Q: What does r2SCAN+rVV10 give for amorphous B58H33Si9 at 1.526 g/cm³ (remark: a learned potential made the glass)?
A: The calculated pressure is -1.2 GPa.

Q: What does r2SCAN+rVV10 give for Si₀.₅H₀.₅ glass (density 2.073 g/cm³) (remark: a learned potential made the glass)?
A: The calculated pressure is 9.0 GPa.

Task: estimate the r2SCAN+rVV10 result for B₅₀N₅₀ glass (density 2.735 g/cm³) (remark: a learned potential made the glass).
Answer: calculated pressure 3.8 GPa

Task: estimate the r2SCAN+rVV10 result for B₆₃C₇H₁₈N₁₂ glass (density 1.759 g/cm³) (remark: a learned potential made the glass).
Answer: calculated pressure -1.3 GPa

Task: estimate the r2SCAN+rVV10 result for Si glass (density 2.332 g/cm³) (remark: a learned potential made the glass).
Answer: calculated pressure 0.9 GPa

Q: What does r2SCAN+rVV10 give for amorphous H32N31B22Si15 at 1.967 g/cm³ (remark: a learned potential made the glass)?
A: The calculated pressure is 2.1 GPa.

Task: estimate the r2SCAN+rVV10 result for Si₈₆C₁₄ glass (density 2.431 g/cm³) (remark: a learned potential made the glass).
Answer: calculated pressure -1.5 GPa

Q: What does r2SCAN+rVV10 give for Si₀.₄C₀.₆ glass (density 2.815 g/cm³) (remark: a learned potential made the glass)?
A: The calculated pressure is -7.2 GPa.